Simulation summary

formula  case  theory  stockholder (Hirshfeld) charge on Ge [e]  Hirshfeld charge on each methylcyclopentadienyl ligand [e]
gaseous Ge(MeCp)2  name: bis(methylcyclopentadienyl)germanium  ωB97X-D3(BJ)  0.30  -0.15